DFT results

PET-OMAD-S (machine-learned potential) run on LaPdGaZn (R3m) finished: lowest Γ-point phonon frequency excluding acoustic modes (imaginary reported as negative) = 88.04 cm-1
rVV10 run on HfZrTiS6 (P3m1), under uniaxial strain of +1.5% in the [11-20] direction, other dimensions fixed (remark: doubtful: the cells may differ in a second way, such as a distortion that only some of them made, so their differences needn't come from the stated change) finished: lowest Γ-point phonon frequency excluding acoustic modes (imaginary reported as negative) = -44.65 cm-1